DFT results

Q: What does r2SCAN shifted to the HSE06 gap give for ordered Hf0.5Zr0.5O2 [#109]?
A: The refractive index for 589 nm light polarised normal to the c axis is 2.20 and the refractive index nc at 589 nm is 2.10.

Task: estimate the r2SCAN result for AuPt2Sr3 [#65].
Answer: orbital-resolved DOS at EF for Sr 4d (eV⁻¹ per Sr atom) 0.41, orbital-resolved DOS at EF for Pt 5d (eV⁻¹ per Pt atom) 0.077 and orbital-resolved DOS at EF for Au 5d (eV⁻¹ per Au atom) 0.027